compound, system, theory, shortest bond length between an C atom of the adsorbate and an Ru atom of the surface [Å]
hexafluorobutadiene adsorbed on bare Ru(0001), "coverage 0.99 per nm², intact", rev-vdW-DF2, 2.09